trigonal As1 Cu1 P1 Zr2 in P3m1, #156, at a pressure of 7.5 GPa by HSE06 => near-Fermi-level density of states (DOS, window half-width ≈ 0.2 eV) 0.380 states/eV per atom
tetragonal Mo1 Ni8 in I4/mmm, #139 by vdW-DF3-opt1 => near-Fermi-level density of states (DOS, window half-width ≈ 0.2 eV) 1.231 states/eV per atom
Ir3RhPt2 in P3m1 by r2SCAN => near-Fermi-level density of states (DOS, window half-width ≈ 0.2 eV) 1.546 states/eV per atom
MgMnPd6 in I4mm by PBEsol => near-Fermi-level density of states (DOS, window half-width ≈ 0.2 eV) 0.942 states/eV per atom, spin polarisation in the vicinity of the Fermi level 3.67 %, maximum site-projected spin moment 3.826 Bohr magnetons